First-principles data

r2SCAN predicts that Li dissolved in Os-Al compound OsAl (space group No. 221) (chemical potentials bounded by the elemental phases or spontaneous vacancy formation, competing compounds not considered) (remark: this method missed its lab check; this route is in doubt) has an equilibrium E_a for Os-vacancy-assisted diffusion from the ground-state site, Os-rich of 4.11 eV, an activation energy for Al-vacancy-mediated diffusion at equilibrium under Os-rich conditions, referenced to the most stable site of 6.48 eV, an activation energy for Os-vacancy-mediated diffusion at equilibrium under Al-rich conditions, referenced to the most stable site of 3.22 eV and an equilibrium E_a for Al-vacancy-assisted diffusion from the ground-state site, Al-rich of 9.14 eV.